Calculated properties

Ta2NbSi2 in P4/mbm, (100) surface, 13.4 Å film by MS-B86bl → work function 4.27 eV
Hf4CN in I41md, (100) surface, 3.8 Å film by r2SCAN → work function 3.77 eV
Ti3FeRh2 in P4/mmm, (110) surface, 8.2 Å film by HISS → work function 4.41 eV
Ti3RuPd4 in P4/mmm, no. 123, (110) face, 4.5 Å slab by BEEF-vdW → work function 4.48 eV
half-Heusler ZrIrAs in F-43m, no. 216, (110) face, 8.6 Å slab by PBEsol (remark: doubtful) → work function 3.93 eV
TiMnIrZn in F-43m, (110) surface, 4.2 Å film by mBEEF (remark: doubtful) → work function 4.24 eV
Sc2RuBi in P4/mmm, (110) surface, 4.6 Å film by r2SCAN+SOC → work function 4.09 eV
SrZn2 in P6/mmm, no. 191, (10-11) face, 14.2 Å slab by r2SCAN+SOC → work function 2.58 eV
LaPdGa2Si in Imm2, no. 44, (010) face, 12.6 Å slab by r2SCAN → work function 3.82 eV
CoPtCu in P4mm, no. 99, (110) face, 5.7 Å slab by HSE06 → work function 4.84 eV
VPd in P4/nmm, no. 129, (001) face, 5.9 Å slab by optB86b-vdW → work function 5.08 eV
Ag2Al in P21/m, no. 11, (010) face, 6.0 Å slab by LDA → work function 4.44 eV
HfMn4As2 in P42/mnm, no. 136, (100) face, 10.4 Å slab by mBEEF (remark: doubtful) → work function 4.60 eV
TiV2Ru in F-43m, no. 216, (110) face, 4.2 Å slab by HSE06 → work function 4.36 eV
ScFe6Ge4 in R-3m, no. 166, (0001) face, 13.1 Å slab by PBEsol (remark: not the ground state) → work function 4.91 eV
RhPt, (10-11) film, about 9 Å thick ({533} on the underlying cubic axes), with Ag for the outermost Pt by PBEsol → work function 4.90 eV
Pd2Au2AgCu2 in C2/m, no. 12, (001) face, 5.9 Å slab by PBEsol → work function 4.76 eV
TiNb2Ga4 in I4/mmm, no. 139, (101) face, 12.6 Å slab by r2SCAN → work function 4.51 eV
WMo2O8 in P-3m1, no. 164, isolated sheet, 2 monolayers by r2SCAN → work function 5.98 eV
Mg2Ru2P in P4/mbm, (100) surface, 12.0 Å film by r2SCAN+SOC → work function 3.53 eV
V5Pt4Ni in P4/mmm, no. 123, (101) face, 7.9 Å slab by r2SCAN → work function 4.53 eV
HfSTe in P2/m, no. 10, isolated sheet, 2 monolayers by r2SCAN+D3(BJ) → work function 5.03 eV
ordered Hf0.8Ti0.2N in I4/m, no. 87, (001) face, 6.7 Å slab by r2SCAN+SOC → work function 2.18 eV
Hf3Mn2Ag in P4/mmm, (110) surface, 8.8 Å film by WC → work function 3.78 eV